When La4IrAsTe2 (P2/m) is calculated with r²SCAN+rVV10 (remark: metallic, and in good metals electrons carry most of the heat), the longitudinal elastic wave velocity (v_l) is 3.57 km s⁻¹, the v_t is 1.76 km s⁻¹, the average speed of sound is 1.97 km s⁻¹, the T_Debye is 186 K and the minimum lattice thermal conductivity is 0.40 W/(m K). When Cs2Na(CO3)2 (R-3m) is calculated with DFT (r2SCAN) (remark: metallic, and in good metals electrons carry most of the heat), the longitudinal elastic wave velocity (v_l) is 3.11 km s⁻¹, the v_t is 1.42 km s⁻¹, the average speed of sound is 1.61 km s⁻¹, the T_Debye is 188 K and the minimum lattice thermal conductivity is 0.51 W/(m K).